Calculated properties

reaction Ir(hfac)(CO)2* → Ir(hfac)(CO)* + CO* on Ir(211) precovered with 7.7 NH per nm², 1.82 nm² cell, hfac: hexafluoroacetylacetonate
functional: harmonic transition-state theory on RPBE//rev-vdW-DF2
remark: may be too fast, as any rise to the separated fragments isn't counted
log₁₀ of the reaction probability per gas-surface collision at 300 °C, without blocking by the layer: -11.0

decomposition of surface-bound MoO₂Br₂ to surface-bound MoOBr₂ and O on Mo(110) with 23.2 coadsorbed B atoms per nm², lateral cell area: 1.12 nm²
functional: harmonic transition-state theory on RPBE//rev-vdW-DF2
remark: may be too fast, as any rise to the separated fragments isn't counted
log₁₀ of the surface reaction probability per collision from the gas phase at 300 °C: -3.7